Calculated properties

Task: estimate the DFT-LDA result for Si(Ge) in Sc₅Ge₂Te₂ (space group Cmce, no. 64) (1 in 8).
Answer: DOS near E_F (about ±0.4 eV) 0.829 states/eV per atom

Q: What does HSE06 hybrid DFT give for Ga(Al) (next to 3 Ag and 9 Al) in AgCuAl₂ (space group P3m1, no. 156) (1 in 18)?
A: The DOS near E_F (about ±0.4 eV) is 0.244 states/eV per atom.

Q: What does WC give for ZrMo₂N₃ (space group P6₃/mcm, no. 193)?
A: The DOS near E_F (about ±0.4 eV) is 0.460 states/eV per atom.

Task: estimate the SevenNet-0 (machine-learned potential) result for neutral In(Sb) (next to 4 In) in In₃Ga₃As₂Sb₄ (space group Cm, no. 8) (36-atom cell, from the pure elements).
Answer: formation enthalpy 0.80 eV

Task: estimate the rev-vdW-DF2 result for MnNiSeS₃ (space group Cm, no. 8).
Answer: D_calc 4.742 g/cm³, average distance from each atom to its closest neighbor 2.301 Å, a 11.55 Å, length of lattice vector b 3.379 Å, c-axis lattice parameter 5.906 Å and cell angle beta (conventional cell) 118.7 °

Q: What does DFT (PBEsol) give for P(N) (4-fold site) in Ba₅TaN₄F₂ (space group Cm, no. 8) (1 in 12) (remark: doubtful: it relaxed to a cell whose proportions differ from the given one's by over 8%)?
A: The substitutional energy is 0.42 eV.

Q: What does rVV10 give for a 2D form of ordered Hf₀.₇₅Ti₀.₂₅S₀.₇₅Se₁.₂₅ (space group Pm, no. 6) (1 layer) (remark: doubtful: the gap is so narrow that the bands may be inverted)?
A: The CBM effective mass is 0.34 mₑ.

Task: estimate the DFT-LDA result for neutral Oᵢ in Sc₅As₄Se (space group Immm, no. 71) (30-atom cell, from the pure elements) (remark: doubtful: it includes the strain energy of another functional's geometry).
Answer: formation enthalpy -2.64 eV

Q: What does rev-vdW-DF2 give for a 2D form of TaNbCSe₂ (space group P3m1, no. 156) (1 layer) (remark: doubtful: the differences between the cells may be largely numerical noise or rounding)?
A: The vacuum work function is 5.21 eV.

Task: estimate the r²SCAN+rVV10 result for neutral Mn(Pd) (next to 2 Fe, 2 Mn, 6 Ni and 2 Pd) in Mn₂FePd₃Ni₆ (space group Amm2, no. 38) (24-atom cell, from the pure elements) (remark: doubtful: it includes the strain energy of another functional's geometry).
Answer: formation enthalpy 0.09 eV

Q: What does DFT (PBEsol) give for a (010)-oriented Zn₂HfO₄ surface (space group Pbam, no. 55) (9.6 Å film)?
A: The E_vac − E_CBM is 3.26 eV.

Q: What does LDA+U give for a (001) thin film of SrMgZn (about 8 Å thick (on the ordered crystal's own axes), with Eu for the outermost Sr)?
A: The magnetic moment per atom is 2.39 Bohr magnetons per atom.